Simulation summary

r2SCAN+D3(BJ) gives Hf2Ni2BiSb (C2/m, monoclinic) (remark: doubtful: the average over energy may be far from the value at the Fermi level itself, and can even change the other way) a density of states N(E) averaged over approximately EF ± 0.4 eV of 0.540 states/eV per atom. rVV10 gives a nanosheet of ordered Sn0.5Ge0.5Se2 (C2/c, monoclinic) (1 layer thick) (remark: doubtful: the gap is so narrow that the bands may be inverted) an electron effective mass of 0.32 mₑ.